clean Pt(111), reaction RuO4 → RuO3* + O* (dissociative adsorption), 1.07 nm² cell
functional: r2SCAN+rVV10
Bader charge of the reacting Pt atom at the transition state: 0.09 e
Bader charge of the reacting Ru atom at the transition state: 1.89 e
Bader charge of the reacting O atom at the transition state: -0.81 e